MoTaS2Se2 in P3m1 by PBE+D3(BJ) => crystallographic density Dx 7.179 g/cm³, mean NN distance 2.477 Å, cell parameter a 3.290 Å, c-axis lattice parameter 12.31 Å, mean Ta-site bond distance (CN = 6) 2.516 Å
CoIrRu2CuAl5 in Pm, monoclinic by PBEsol => crystallographic density Dx 8.440 g/cm³, mean NN distance 2.514 Å, cell parameter a 6.518 Å, b-axis length 2.976 Å, c-axis lattice parameter 6.611 Å, conventional unit-cell parameter β 91.21 deg